Calculated properties

formula & symmetry & system & theory & defect formation enthalpy ΔH$_f$ [eV] \\
\hline
MoSSe & P-6m2 & neutral S vacancy, 24-atom cell, from the pure elements & rev-vdW-DF2 & 3.46 \\